First-principles data

r²SCAN+rVV10 gives tetragonal P42/nmc ZrO₂ with Ga substituting 6.25% of the cation sites and charge-compensating vacancies on 1.56% of the O sites (on a (001) polar-phase template at -1% epitaxial strain, in its own energetically favored orientation, one Zr₃₀Ga₂O₆₃ quasirandom configuration) (remark: not checked against measurements) a calculated band gap (counting any defect levels) of 4.38 eV.
DFT (PBEsol) predicts that rutile TiO2 with 2 Al for Ti and 1 O vacancy in 8 formula units (lowest arrangement found, (001) film at +2% biaxial strain, space group Cm) (remark: not checked against measurements) has a calculated band gap of 2.18 eV.
HSE06 on r²SCAN+rVV10 geometries gives parallel-stacked bilayer H-MoTe₂ (AbA BcB) (strain: -2% biaxial, stacking order: bottom → top, anions: uppercase) (remark: not checked against measurements) a calculated band gap of 1.42 eV.
HSE06 on r²SCAN+rVV10 geometries gives polar o-HfO₂ co-doped on the cation sublattice with La (12.5%) and W (6.25%) (0 GPa, one Hf₂₆La₄W₂O₆₄ quasirandom supercell, lowest of the unconstrained ferroelectric switching paths found, 32 formula units) (remark: the saddle is unconfirmed) a calculated band gap (at the transition state) of 4.24 eV.
r²SCAN+rVV10 predicts that perovskite SrTiO₃ with 3 Sr replaced by Ba in a supercell of 4 formula units (lowest arrangement found, (001) film at -1% biaxial strain, space group Pm) (remark: not checked against measurements; functionals give different space groups; for one orientation of the dopants) has a calculated band gap of 2.32 eV.
HSE06 on r²SCAN+rVV10 geometries gives the P21/c monoclinic phase of Hf₀.₅Zr₀.₅O₂ with Sc dopants at 6.25% of cation sites and charge-neutralizing O vacancies at 1.56% of sites (on a (001) polar-phase template at +1% epitaxial strain, in its own energetically favored orientation, one Hf₁₅Zr₁₅Sc₂O₆₃ quasirandom configuration) (remark: not checked against measurements) a calculated band gap (counting any defect levels) of 5.08 eV.
DFT-LDA gives 5L-MoS₂ in the AbA/BaB/AcA/CbC/BcB stacking configuration (bottom-up stacking notation, uppercase anions) (remark: not checked against measurements) a calculated band gap of 0.76 eV.
HSE06 on r²SCAN+rVV10 geometries predicts that polar o-ZrO₂ co-doped on the cation sublattice with Sc (3.12%) and Ta (3.12%) (fully relaxed, single Zr₃₀ScTaO₆₄ SQS) (remark: not checked against measurements) has a calculated band gap (counting any defect levels) of 5.25 eV.
r²SCAN+rVV10 gives polar orthorhombic Hf₀.₅Zr₀.₅O₂ (space group Pca2₁) ((111)-oriented film at -3% biaxial strain, single Hf₁₆Zr₁₆O₆₄ special quasirandom structure) (remark: not checked against measurements) a calculated band gap of 4.59 eV.
HSE06 on r²SCAN+rVV10 geometries gives monoclinic (P21/c) Hf0.5Zr0.5O2 with La on 3.12% of the cation sites, Al on 3.12% of the cation sites and compensating vacancies on 1.56% of the O sites (stress-free, one quasi-random Hf15Zr15LaAlO63 cell) (remark: not checked against measurements) a calculated band gap (counting any defect levels) of 4.97 eV.
HSE06 on r²SCAN+rVV10 geometries predicts that tetragonal ZrO₂:Lu,Nb (P42/nmc, 6.25% Lu and 6.25% Nb relative to all cations) (fully relaxed, single Zr₂₈Lu₂Nb₂O₆₄ SQS) (remark: not checked against measurements) has a calculated band gap (counting any defect levels) of 4.81 eV.
HSE06 hybrid DFT predicts that 6.25 cat.% Y-doped tetragonal (P42/nmc) ZrO₂ with charge-compensating vacancies on 1.56% of the oxygen sites and the dopants filling consecutive cation planes perpendicular to the c axis of the polar phase (Zr₃₀Y₂O₆₃ supercell, zero stress) (remark: not checked against measurements) has a calculated band gap (counting any defect levels) of 5.60 eV.
DFT (PBEsol) gives vacancy-compensated Ca-doped Pca2₁ ZrO₂, Ca on 3.12% of cation sites and vacancies on 1.56% of O sites ((111)-oriented film at +2% biaxial strain, single Zr₃₁CaO₆₃ special quasirandom structure) (remark: not checked against measurements) a calculated band gap (counting any defect levels) of 3.49 eV.
DFT-LDA gives CaTiO₃ with the perovskite structure ((111) epilayer with -2% biaxial strain, sp. gr. P21/c) (remark: not checked against measurements) a calculated band gap of 2.38 eV.
HSE06 on r²SCAN+rVV10 geometries predicts that tetragonal P42/nmc ZrO₂ with Dy substituting 6.25% of the cation sites and charge-compensating vacancies on 1.56% of the O sites (fully relaxed, single Zr₃₀Dy₂O₆₃ SQS) (remark: not checked against measurements; 4f levels left out) has a calculated band gap (counting any defect levels) of 5.64 eV.
HSE06 on r²SCAN+rVV10 geometries predicts that wurtzite Al0.67Sc0.33N with Y on 2.08% of the cation sites (stress-free, one quasi-random Al31Sc16YN48 cell, lowest unconstrained path found for polarization reversal in 48 formula units) has a calculated band gap (at the transition state) of 3.93 eV.
HSE06 on r²SCAN+rVV10 geometries predicts that the P21/c monoclinic phase of HfO₂ with In dopants at 18.8% of cation sites and charge-neutralizing O vacancies at 4.69% of sites (fully relaxed, single Hf₂₆In₆O₆₁ SQS) (remark: not checked against measurements) has a calculated band gap (counting any defect levels) of 5.04 eV.
HSE06 hybrid DFT gives wurtzite GaN co-doped with Be (25% of cation sites) and Hf (25% of cation sites) (fully relaxed, single Ga₂₄Be₁₂Hf₁₂N₄₈ SQS) (remark: this method missed its lab check) a calculated band gap (counting any defect levels) of 3.34 eV.
DD-PBE0 on r²SCAN+rVV10 geometries gives anatase TiO2 with 2 Sc for Ti and 2 interstitial H in 8 formula units (lowest arrangement found, stress-free, space group P-1) (remark: not checked against measurements) a calculated band gap of 3.88 eV.
DFT-LDA predicts that zinc blende Al0.75Sc0.25N with Y on 2.08% of the cation sites (stress-free, one quasi-random Al35Sc12YN48 cell) (remark: the same calculation in HSE06 missed its lab check) has a calculated band gap (counting any defect levels) of 2.75 eV.
r²SCAN+rVV10 gives the head-to-tail 90° domain wall on (101) in tetragonal PbTiO3 (remark: not checked against measurements) a calculated band gap (of a single domain, on the supercell's k-mesh) of 2.04 eV, a calculated band gap (with the walls, on the supercell's k-mesh) of 2.08 eV, a VBM shift relative to a single domain of -0.01 eV, a CBM relative to the single-domain CBM of 0.03 eV and a size of the potential step across the wall of 0.14 eV.
HSE06 on r²SCAN+rVV10 geometries predicts that vacancy-compensated Ga-doped Pca2₁ Hf₀.₅Zr₀.₅O₂, Ga on 6.25% of cation sites and vacancies on 1.56% of O sites (on a (111) polar-phase template at +2% epitaxial strain, in its own energetically favored orientation, one Hf₁₅Zr₁₅Ga₂O₆₃ quasirandom configuration) (remark: not checked against measurements) has a calculated band gap (counting any defect levels) of 5.06 eV.
HSE06 on r²SCAN+rVV10 geometries predicts that polar orthorhombic HfO₂ with both Sn substitution (3.12% of cation sites) and uncompensated O-site vacancies (3.12% of O sites) (zero stress, single Hf₃₁SnO₆₂ SQS cell, homogeneous polarization switching with polar and spacer layers interchanged) (remark: another path to the same state is lower) has a calculated band gap (at the transition state) of 2.84 eV.
HSE06 on r²SCAN+rVV10 geometries predicts that wurtzite-phase AlN in which 2.08% vacancies on the cation sublattice are compensated by 2.08% vacancies on the nitrogen sublattice (σ = 0, Al₄₇N₄₇ cell, lowest unconstrained +P → −P path found for 48 f.u.) has a calculated band gap (at the transition state) of 2.55 eV.